We ran DFT (r2SCAN) on interstitial O at the asymmetric 33.6° grain boundary (-2 -13 5)/(-3 -3 2) (Σ33) in bcc Mo (site ranked 76 of 90 from the most stable by a learned potential, 0.72 solute atoms per nm²) (remark: not checked against measurements) and found that its segregation energy, E_seg = E(segregated) − E(most stable site in bulk Mo) is -0.47 eV.